First-principles data

1. LiCuAl2Se4 in I-42m: DFT-HSE06 computed widest gap near the Fermi level 2.567 eV, computed gap between filled and empty levels 2.567 eV
2. monoclinic Ba3WO6 in P21/c: DFT-r2SCAN computed widest gap near the Fermi level 3.280 eV, computed gap between filled and empty levels 3.280 eV